DFT results

Au4Zn [I4/m] by r²SCAN => ε″ (interband, 3 eV) 8.6, ε″ (interband, 5 eV) 4.0
La₅AuIn₂ [Pbam] by r²SCAN => ε″ (interband, 3 eV) 8.9, ε″ (interband, 5 eV) 6.5
LaCuSi [I41md] by r²SCAN => ε″ (interband, 3 eV) 11, ε″ (interband, 5 eV) 8.9
SrAg2Zn2 [P4/nmm] by r²SCAN => ε″ (interband, 3 eV) 3.0, ε″ (interband, 5 eV) 3.4
Zr₅Ge₂Bi₂ [Cmce] by r²SCAN => ε″ (interband, 3 eV) 14, ε″ (interband, 5 eV) 12
Rh₂HfIn [Fm3̄m] by r²SCAN => ε″ (interband, 3 eV) 15, ε″ (interband, 5 eV) 14
Rh₂Pt₆Zn [P4₂/mnm] by r²SCAN => ε″ (interband, 3 eV) 13, ε″ (interband, 5 eV) 5.2
Ta₂V₃Al [R3̄m] by r²SCAN => ε″ (interband, 3 eV) 18, ε″ (interband, 5 eV) 12
ScZnAl [Immm] by r²SCAN => ε″ (interband, 3 eV) 11, ε″ (interband, 5 eV) 11
Hf₃Fe₂Rh [P4/mmm] by r²SCAN => ε″ (interband, 3 eV) 16, ε″ (interband, 5 eV) 12
AuGeAs₂ [I4̄2d] by r²SCAN => ε″ (interband, 0.5 eV) 42, ε″ (interband, 0.75 eV) 14, ε″ (interband, 1 eV) 17, ε″ (interband, 1.25 eV) 14, ε″ (interband, 1.5 eV) 15, ε″ (interband, 2 eV) 9.8
Sc6Ga2CN [Fm-3m] by r²SCAN => ε″ (interband, 3 eV) 17, ε″ (interband, 5 eV) 8.6
SrPd₄Ga₈ [I4/mmm] by r²SCAN => ε″ (interband, 0.5 eV) 74, ε″ (interband, 0.75 eV) 58, ε″ (interband, 1 eV) 42, ε″ (interband, 1.25 eV) 31, ε″ (interband, 1.5 eV) 29, ε″ (interband, 2 eV) 24
NbNi₄Zn₅ [P4/mmm] by r²SCAN => ε″ (interband, 3 eV) 11, ε″ (interband, 5 eV) 8.5
Sc₂N [R3̄m] by r²SCAN => ε″ (interband, 0.5 eV) 30, ε″ (interband, 0.75 eV) 25, ε″ (interband, 1 eV) 19, ε″ (interband, 1.25 eV) 21, ε″ (interband, 1.5 eV) 13, ε″ (interband, 2 eV) 6.2
Sn₄P₃ [R3̄m] by r²SCAN => ε″ (interband, 0.5 eV) 22, ε″ (interband, 0.75 eV) 15, ε″ (interband, 1 eV) 20, ε″ (interband, 1.25 eV) 37, ε″ (interband, 1.5 eV) 51, ε″ (interband, 2 eV) 50
Ti5Ga2Si2 [Cmce] by r²SCAN => ε″ (interband, 0.5 eV) 54, ε″ (interband, 0.75 eV) 36, ε″ (interband, 1 eV) 31, ε″ (interband, 1.25 eV) 25, ε″ (interband, 1.5 eV) 24, ε″ (interband, 2 eV) 21
Y₃RhPd₂ [Cmmm] by r²SCAN => ε″ (interband, 0.5 eV) 28, ε″ (interband, 0.75 eV) 19, ε″ (interband, 1 eV) 16, ε″ (interband, 1.25 eV) 16, ε″ (interband, 1.5 eV) 13, ε″ (interband, 2 eV) 8.0
Fe₂AlSi [P4/mmm] by r²SCAN => ε″ (interband, 0.5 eV) 16, ε″ (interband, 0.75 eV) 6.8, ε″ (interband, 1 eV) 4.7, ε″ (interband, 1.25 eV) 6.6, ε″ (interband, 1.5 eV) 9.6, ε″ (interband, 2 eV) 18
Y₂Ir₃AlSi₄ [P4̄m2] by r²SCAN => ε″ (interband, 3 eV) 11, ε″ (interband, 5 eV) 8.3
LaCu₁₀In [Pmmm] by r²SCAN => ε″ (interband, 3 eV) 10, ε″ (interband, 5 eV) 5.6
CaPt₂Si₃ [C2/m] by r²SCAN => ε″ (interband, 3 eV) 12, ε″ (interband, 5 eV) 8.1
Co3Sn2Se2 [R-3m] by r²SCAN => ε″ (interband, 0.5 eV) 22, ε″ (interband, 0.75 eV) 21, ε″ (interband, 1 eV) 20, ε″ (interband, 1.25 eV) 20, ε″ (interband, 1.5 eV) 20, ε″ (interband, 2 eV) 16
LaIrAuGa₂ [P4/nmm] by r²SCAN => ε″ (interband, 3 eV) 8.2, ε″ (interband, 5 eV) 7.4
TiOsSi [Ima2] by r²SCAN => ε″ (interband, 0.5 eV) 35, ε″ (interband, 0.75 eV) 32, ε″ (interband, 1 eV) 26, ε″ (interband, 1.25 eV) 22, ε″ (interband, 1.5 eV) 22, ε″ (interband, 2 eV) 27
Sr₂PtRhN₂ [Pmmm] by r²SCAN => ε″ (interband, 3 eV) 5.2, ε″ (interband, 5 eV) 2.9
La₂ScRh₄P₃ [P4̄m2] by r²SCAN => ε″ (interband, 0.5 eV) 30, ε″ (interband, 0.75 eV) 26, ε″ (interband, 1 eV) 29, ε″ (interband, 1.25 eV) 21, ε″ (interband, 1.5 eV) 15, ε″ (interband, 2 eV) 15
Y₃Sn₅Bi₂ [Cmmm] by r2SCAN+rVV10 => ε″ (interband, 3 eV) 13, ε″ (interband, 5 eV) 6.6
Y₆Zn₂Ga [Immm] by r²SCAN => ε″ (interband, 0.5 eV) 67, ε″ (interband, 0.75 eV) 46, ε″ (interband, 1 eV) 32, ε″ (interband, 1.25 eV) 30, ε″ (interband, 1.5 eV) 24, ε″ (interband, 2 eV) 16
Sc₃AuGe₃ [C2/m] by r²SCAN => ε″ (interband, 3 eV) 15, ε″ (interband, 5 eV) 10
Y₂Rh₄Ga₃ [Cmce] by r²SCAN => ε″ (interband, 3 eV) 13, ε″ (interband, 5 eV) 7.5
Ti₂Ta₃Ru [P6₃/mmc] by r²SCAN => ε″ (interband, 0.5 eV) 67, ε″ (interband, 0.75 eV) 55, ε″ (interband, 1 eV) 51, ε″ (interband, 1.25 eV) 50, ε″ (interband, 1.5 eV) 47, ε″ (interband, 2 eV) 23